DFT results

At the hybrid DFT (HSE06) level, S on C's site next to interstitial C in 4H-SiC (space group P63mc) (4H polytype, charge +1, spin 1/2, on the hexagonal site of C, about C1 symmetry) shows a net spin on all the C atoms of 0.80 electrons, a net spin on all the S atoms of 0.02 electrons and a net spin on all the Si atoms of 0.18 electrons.